Calculated properties

N on O's site in amorphous InGaZnO4, at an O site originally bonded to Ga at 1.92 Å, Zn at 2.00 Å, Ga at 2.11 Å, In at 2.25 Å, Fermi level at the conduction band minimum, against ½N2 and ½O2; HSE06 hybrid DFT (remark: a learned potential made the glass; not checked against measurements, and a related check on crystals missed; one site in one model); charged-state formation energy (q = +1): 5.76 eV; charged-state formation energy (q = -1): 3.73 eV
MnP-type NiSi with Ti substituted on Si sites at the (011) twin boundary, one solute atom per 0.66 nm²; RPBE (remark: not checked against measurements); change in Griffith work of interfacial separation per solute atom (Rice-Wang, negative if embrittling), solute kept at the site where cleavage finds it: 0.03 eV
electron-induced dipolar dissociation of gaseous CHClBrI into Br⁻ and CHClI⁺; PBE0-D3(BJ)//ωB97X-D3(BJ) (remark: not checked against measurements); thermochemical threshold E$_{th}$(0 K): 7.22 eV
dinickel silicide (Pnma), (012) surface plane, outer planes as cut: Ni/Ni/Si/Si at depths of 0.0/0.1/0.3/0.5 Å, axes: 5.0 × 3.7 × 7.0 Å; rev-vdW-DF2 (remark: not checked against measurements); WF: 5.0 eV; vs measured: Ni2Si (Pnma): work function 4.9 eV
amorphous Si$_3$N$_4$, surface groups: 4.3 NH$_2$/nm² + 4.3 NH/nm², reaction N-H* + AlEt3 → N-AlEt2* + C2H6 (AlEt3 = triethylaluminium), 1.16 nm² cell; HSE06-D3(BJ)//r2SCAN+rVV10 (remark: not checked against measurements; its edge-sharing tetrahedra may be unusually reactive; one patch of a glass that a learned potential made; the slab has a lower form); adsorbed-product state energy with respect to the isolated reactants: -2.04 eV; energy of the separated products relative to the separated reactants: -1.78 eV; ΔE$_r$ for non-interacting reactants going to non-interacting products, with the surface annealed: -2.49 eV; energy of desorption of the volatile product: 0.26 eV
RuCp2 adsorbed on fluorinated bixbyite Y2O3(111), with 3.1 bridging F per nm², coverage 0.52 per nm², intact; r2SCAN+rVV10; net Bader charge of the adsorbate: 0.02 e; E$_{vac}$(after adsorption) − E$_{vac}$(before adsorption): -0.42 eV
removal of one hydrogen atom from an isolated LuH$_3$ molecule to leave LuH$_2$; PBE0-D3(BJ)//ωB97X-D3(BJ) (remark: not checked against measurements); BDE at 0 K: 2.89 eV
MoOI4 adsorbed on Si-terminated tetragonal MoSi2(112); optB88-vdW//rev-vdW-DF2 (remark: the same calculation in rev-vdW-DF2 missed its lab check; the surface itself rearranges; some starts fell apart, so it may be short-lived); adsorption energy (negative values indicate binding): -4.14 eV; formation energy relative to Mo(s), HI(g), H$_2$O(g) and H$_2$(g): -5.47 eV